DFT results

| formula | case | theory | d(Ge–Cl) of the new bond in the product [Å] |
|---|---|---|---|
| Ge(100) (2×1) reconstructed surface with every dimer atom capped by one H | reaction Ge-H* + GeCl4 → Ge-Cl* + GeHCl3, 1.28 nm² surface unit cell | r2SCAN+rVV10 | 2.19 |